First-principles data

crystal	space group	system	functional	remark	result	experiment
an O vacancy with added N near the interface of amorphous Al2O3 on amorphous SiO2	-	0.6 Å into the amorphous Al2O3 from interface 1	HISS	one site in one model; includes a wider rearrangement of the stack; the same calculation in HSE06 missed its lab check	transition level above valence band of amorphous Al2O3 (0/-1) 4.01 eV	-
Rh(CH$_2$CHCH$_2$)$_3$* → Rh(CH$_2$CHCH$_2$)$_2$(CH$_2$CHCH)* + H* on Rh(111) precovered with 3.8 NH/nm²	-	supercell area of 1.57 nm²	optB88-vdW//rev-vdW-DF2	the same calculation in rev-vdW-DF2 missed its lab check on clean surfaces' barriers; it binds differently on the clean surface	energy of the transition state less that on the clean surface, both relative to the gas 0.51 eV	-
aqueous Si–N hydrolysis of the Si(NH$_2$)$_2$(OH)-NHSiH$_3$ cluster model of SiN_x with water as the attacking species	-	+3 explicit H2O, pure H2O, associative	ωB97M-V/C-PCM//B3LYP-D4	this method missed its lab check; ωB97M-V's Si-N barriers are far below those from measured etch rates	Gibbs energy barrier at 25 °C (largest rise from the reactants or any minimum reached first) 70.3 kJ/mol; log10 of the Eyring rate per bond in s⁻¹ (25 °C, in pure water) 0.5	-
gallium(III) arsenide (GaAs)	F-43m, #216	tensile loading in the [210] direction, uniaxial stress state	r2SCAN meta-GGA	-	volume change (at 30% tensile strain) 9.0 %	-
α-cristobalite SiO$_2$(101) surface with a single-silanol density of 4.9 nm⁻²	-	reaction O-SiMe3* + OH → O-SiMe2(CH2)* + H2O (hydrogen abstraction by a radical; following O-H* + SiMe3(NMe2) → O-SiMe3* + HNMe2; the grafted Si is bonded to one O of the surface), 1.63 nm² supercell	HSE06-D3(BJ)//r2SCAN+rVV10	not checked against measurements	reaction energy (from the separated reactants to the separated products) -0.75 eV; reaction energy (from the separated reactants to the adsorbed products, before desorption) -0.86 eV; desorption energy of the gaseous product 0.11 eV	-
the gas-phase reaction BCl2(hmds) → BCl2 + hmds	-	hmds: bis(trimethylsilyl)amido	a collision-limit estimate on PBE0-D3(BJ)	not checked against measurements	log10 of an upper bound on the high-pressure rate constant in s⁻¹ (200 °C) -37.5; log10 of an upper bound on the high-pressure rate constant in s⁻¹ (300 °C) -27.3; log10 of an upper bound on the high-pressure rate constant in s⁻¹ (400 °C) -20.1	-
carbon–mercury neutral-atom pair in isolation	-	CM-frame energies, classical scattering off the repulsive wall of the lowest electronic state found	scalar-relativistic PBE0	not checked against measurements	momentum-transfer cross section (at 100 eV) 2.84 Å²; momentum-transfer cross section (at 300 eV) 1.69 Å²; momentum-transfer cross section (at 1000 eV) 0.856 Å²; momentum-transfer cross section (at 3000 eV) 0.397 Å²	-
W(110) (clean surface)	-	reaction Hf(NMe2)4 → C8H23HfN4* + H* (by C-H scission; Hf(NMe2)4 = tetrakis(dimethylamido)hafnium) at a full inhibitor layer of pyridine (bound by pyridine → C5H4N* + ½ H2; 4.7 per nm²), less one molecule per cell,, surface cell area 1.48 nm²	r2SCAN+rVV10	the inhibitors move aside, over an unknown barrier	reacting C-H distance at the transition state 1.66 Å; reacting H-W distance at the transition state 1.82 Å; reacting C-W distance at the transition state 2.65 Å	-
the gas-phase dissociative electron attachment e⁻ + MoO2FCl → MoO2F⁻ + Cl	-	-	ωB97M-V//ωB97X-D3(BJ)	not checked against measurements	thermochemical threshold energy at 0 K 1.83 eV	-
amorphous In-Ga-Zn oxide (In:Ga:Zn = 2:1:1)	-	In atom (with a share of the trapped electrons; neighbours O at 2.16, 2.27, 2.35 and 2.45 Å; nearest metal In at 2.91 Å; 2.9 Å from the defect) at interstitial H (charge -1; as a hydroxyl; nearest metals Zn at 2.4 Å, Ga at 2.9 Å, In at 2.9 Å, In at 2.9 Å and In at 3.0 Å)	LAK on r2SCAN geometries	such values missed their lab check, which had only other elements; a learned potential made the glass; it may ionize in a larger cell; metals trap two of the electrons, and in HSE06 such forms are almost never as stable as charge +1	quadrupole coupling C_Q of ¹¹⁵In -307 MHz; field-gradient asymmetry η 0.33	-
amorphous-phase Zr$_2$Al$_2$O$_7$	-	reaction Al-O + HF → Al-F + H-O of one molecule with one Al-O bond, single site picked for low TS energy, d(Al–O) = 1.74 Å, attacked Al coordination 4 O, leaving O coordination 2 Al + 1 Zr, angles to the bond at that O = 115°, 129°	r2SCAN+rVV10	a learned potential made the glass; the molecule splits at another bond first; the attacked bond doesn't fully break	computed gap of the cell at Γ (in the product) 3.89 eV	-
nitrogen–silver neutral-atom pair in isolation	-	lowest potential curve found, separated-atom asymptote set to zero	scalar-relativistic CCSD(T)	not checked against measurements	interaction energy (1 Å apart) 44.33 eV; interaction energy (1.1 Å apart) 27.18 eV; interaction energy (1.2 Å apart) 16.45 eV; interaction energy (1.3 Å apart) 9.634 eV; interaction energy (1.4 Å apart) 5.399 eV; interaction energy (1.5 Å apart) 2.739 eV	-
Mo(110) (clean surface)	-	reaction HfCp(OMe)3 → Hf(C5H5)(OMe)2* + OMe* (HfCp(OMe)3 = (cyclopentadienyl)trimethoxohafnium), surface cell area 1.12 nm²	r2SCAN+rVV10	this method missed its lab check on barriers	activation barrier (from the adsorbed state) 0.50 eV; transition-state energy (relative to the separated reactants) -2.84 eV	-
acid hydrolysis of the B–O bond in the B$_2$O$_3$ cluster model B(OH)$_2$-OB(OH)$_2$ by aqueous H$_3$O⁺	-	3 added explicit waters, c(etchant) = 1 mol/L, along the associative path	ωB97M-V/C-PCM//B3LYP-D4	this method missed its lab check; probably too high, as the hydronium must stay beside the bond	Gibbs energy barrier at 25 °C (largest rise from the reactants or any minimum reached first) 76.7 kJ/mol; log10 of the Eyring rate per bond in s⁻¹ (25 °C, 1 mol/L of etchant) -0.6	-
gas-phase dissociative electron attachment e⁻ + RhCp(NH3) → Rh(NH3)⁻ + Cp	-	-	PBE0-D3(BJ)//ωB97X-D3(BJ)	not checked against measurements	thermochemical threshold energy at 0 K 3.05 eV	-
O_i in a-In-Ga-Zn-O (In:Ga:Zn = 1:4:1)	-	charge 0, as a peroxide ion, with O bonded to Ga at 1.89 Å, In at 2.11 Å, and O bonded to Ga at 1.94 Å, Zn at 2.10 Å	r2SCAN meta-GGA	a learned potential made the glass	O-O bond length 1.447 Å; highest harmonic wavenumber of the defect's atoms, with the host held 942 cm-1; mean Bader charge of that O -0.71 e	-
C54 TiSi2(100) with a flat, clean surface	-	primitive surface cell, with a the shortest axis and c the longest	LAK + Boltzmann transport	the same calculation in r2SCAN missed its lab check on pure metals	diffuseness 1 - p of electron scattering (share of drift momentum lost, 0 if specular) 0.419; added resistivity times thickness per surface of a thick film (averaged over current directions) 10.90 μΩ cm nm; added resistivity times thickness per surface of a thick film (current along [010]) 10.06 μΩ cm nm; added resistivity times thickness per surface of a thick film (current along [001]) 11.74 μΩ cm nm; diffuseness 1 - p of electron scattering (share of drift momentum lost, 0 if specular) (before relaxation) 0.397; added resistivity times thickness per surface of a thick film (if it were fully diffuse) 26.01 μΩ cm nm	-
hydroxylated m-ZrO$_2$(-111) with 4.5 × 10¹⁴ bridging OH/cm²	-	reaction O-H* + Hf(NMe2)4 → O-Hf(NMe2)3* + HNMe2 (Hf(NMe2)4 = tetrakis(dimethylamido)hafnium) at a full inhibitor layer of ethanol (bound by EtOH + OH* → C2H5O* + H2O; 4.5 per nm²), less one molecule per cell,, surface cell area 1.33 nm²	r2SCAN+rVV10	not checked against measurements	transition-state energy (relative to the separated reactants) -1.04 eV; activation barrier (from the adsorbed state) 0.05 eV; shift of the transition-state energy by the inhibitor (inhibited less uninhibited surface, each at its best site) 1.44 eV; reaction energy (from the separated reactants to the adsorbed products) -2.06 eV; reaction energy (from the separated reactants to the separated products) -1.26 eV	-
clean MgO(100) with adsorbed HCl	-	coverage 0.71 per nm², reacted: split into Cl (on Mg) and H (on O), 1 Cl-H bond opened	rev-vdW-DF2//r2SCAN+rVV10	not checked against measurements	reactive adsorption energy from the gas (negative if exothermic) -1.15 eV	-
(111)-oriented CoSi$_2$ with a bare surface ending in the atomic planes Si, Co, Si	-	Sn atom (bonded to 4 N, and to Co and Si of the surface) of intact adsorbed Sn(NMe2)4, 0.91 nm⁻² coverage	r2SCAN on r2SCAN+rVV10 geometries	partly dissociated, with a bond stretched by over 18%; at best metastable, as a reacted form is lower	Bader charge of Sn (ground state) 1.47 e; Bader charge of Sn (with the core hole, counting its charge) 1.50 e; adsorbate's gain of Bader electrons with the core hole (which overstates the charge transfer) 0.83	-
BHF$_2$(a) → BF$_2$(a) + H(a) on the Ir(111) facet	-	-	RPBE//rev-vdW-DF2	no saddle was found on the path; a reactant or product has no intact minimum	energy of the proposed path's top relative to the gas-phase reactant 0.15 eV	-
amorphous ZrF$_4$ model	-	reaction Zr(CH3)2* + F* + Al(CH3)3(g) → Zr(CH3)3* + AlF(CH3)2(g) at a top Zr atom (originally bonded to 6 F), 1.39 nm² supercell	rev-vdW-DF2//r2SCAN+rVV10	not checked against measurements; one site of one small amorphous model	reaction energy of the ligand's uptake 0.82 eV	-
hydroxylated monoclinic HfO2(001), with 7.6 bridging OH per nm²	-	etch step *Hf + *OH + HF(g) → *Hf-F + H2O(g) (HF turning OH into H2O), 1.06 nm² cell	transition-state theory on RPBE//r2SCAN+rVV10	not checked against measurements; the barrier may be largely the molecule's release from another site; the products lie above the transition state	log10 of the rate of crossing the barrier in s⁻¹ (from the gas at 1 Torr, per free site, 600 °C) 1.6; log10 of the rate constant of crossing the barrier in s⁻¹ (from the adsorbed state, 25 °C) 7.8; log10 of the rate constant of crossing the barrier in s⁻¹ (from the adsorbed state, 250 °C) 9.9	-
Si dangling-bond defect of the N_2O≡Si type near the interface of Si$_4$O$_5$N$_2$ on Si(001)	-	4.1 Å into the amorphous Si4O5N2 from interface 1, total charge 0, reaction: Si-H → bare Si + H on a nearby anion	HSE06 hybrid DFT	one path at one site in one model; an end point may not be fully relaxed; more than one step, with one saddle converged; the path dips below its start; not checked against measurements	forward barrier 1.76 eV	-
wurtzite AlN with Y on 16.7% of the cation sites	-	(0001) film at +2% biaxial strain, one quasi-random Al40Y8N48 cell	r2SCAN+rVV10	-	effective coordination number of Al 3.9; mean bond length of Al 1.924 Å; effective coordination number of Y 4.2; mean bond length of Y 2.232 Å; effective coordination number of N 3.7; mean bond length of N 1.942 Å	-
alpha-Ga2O3	R-3c	N on O's site, charge -1	DFT (PBEsol)	-	on-site force constant of N (softest direction) 12.8 eV/Å²; on-site force constant of N (intermediate direction) 23.1 eV/Å²; on-site force constant of N (stiffest direction) 28.8 eV/Å²	-
gas-phase reaction Ru(C6H6) + Si(NH2)4 → RuH(NHSi(NH2)3)(C6H6)	-	second reactant: a molecular model of an amino group; surface modeled: silicon nitride	transition-state theory with Eckart tunneling on PW6B95-D3(BJ)//ωB97X-D3(BJ) (ωB97X-V for some structures)	not checked against measurements; in ωB97M-V at 300 °C it's limited by collisions, so only an upper bound; another of the model's groups binds in the highest saddle, which may lie too low; needs a change of spin, so may be far slower; overstated, as the saddle lies below the reactants	log10 of the rate constant in cm³ molecule⁻¹ s⁻¹ (100 °C, singlet path, high-pressure limit) -9.5; log10 of the rate constant in cm³ molecule⁻¹ s⁻¹ (200 °C, singlet path, high-pressure limit) -9.5; log10 of the rate constant in cm³ molecule⁻¹ s⁻¹ (300 °C, singlet path, high-pressure limit) -9.5; log10 of the rate constant in cm³ molecule⁻¹ s⁻¹ (400 °C, singlet path, high-pressure limit) -9.7	-
gaseous SiH(OMe)	-	name: hydrido(methoxo)silicon	binary-encounter-Bethe (BEB) theory on Hartree-Fock orbitals with an ωB97M-V threshold	not checked against measurements	electron-impact ionization rate coefficient (Maxwellian electrons, kT = 2 eV) 3.7e-16 m³/s; electron-impact ionization rate coefficient (Maxwellian electrons, kT = 3 eV) 2.4e-15 m³/s; electron-impact ionization rate coefficient (Maxwellian electrons, kT = 5 eV) 1.3e-14 m³/s; electron-impact ionization rate coefficient (Maxwellian electrons, kT = 10 eV) 6e-14 m³/s	-
iridium monosilicide (IrSi)	Pnma, #62	one C atom captured by the Ir monovacancy, C adjacent to 3 Si and 1 Ir	r2SCAN+rVV10 on rescaled r2SCAN geometries	not checked against measurements	binding energy of interstitial C to the vacancy (positive if they attract, without zero-point energy) 0.56 eV; binding energy of interstitial C to the vacancy (positive if they attract, with zero-point energy from r2SCAN) 0.55 eV	-
In$_7$Pt$_3$	Im-3m, #229	-	r2SCAN meta-GGA	-	lattice constant a 9.504 Å	a = 9.435 Å (D8f)
third transition state in the aqueous cleavage of the Si-N bond of Si(NH2)2-NH in the ring Si(NH2)2NH(SiH2NH) (a cluster model of silicon nitride) by F⁻	-	3 further explicit waters, etchant at 1 mol/L, associative path; at this point: Si-N breaks and H transfer	B3LYP-D4/C-PCM	-	Si-N distance (bond to the leaving group) 2.192 Å; magnitude of the imaginary frequency 890 cm-1	-
gas-phase dissociation AlEtCl2⁺ → AlCl2 + C2H5⁺	-	-	ωB97M-V//ωB97X-D3(BJ)	not checked against measurements	dissociation energy at 0 K 1.88 eV	-